DFT results

- orthorhombic BiSbSe2S2 (Cmc21): vdW-DF-cx mean atomic volume 25.2 Å³ per atom
- tetragonal BaAgTeF (P4/mmm): r²SCAN+rVV10 net magnetization 0.00 μB/atom
- tetragonal W2Si (P42/mnm): r2SCAN formation energy 0.02 eV atom⁻¹
- orthorhombic NaGeB3 (Cmcm): DD-r²SCANH with spin-orbit coupling calculated E_gap 1.22 eV